Simulation summary

Within rev-vdW-DF2, adsorbed MoH on Mo(321) is found to have a shortest bond from adsorbate Mo to surface Mo of 2.38 Å, a shortest bond from adsorbate H to surface Mo of 1.96 Å and a Mo-H bond length within the adsorbate of 2.09 Å.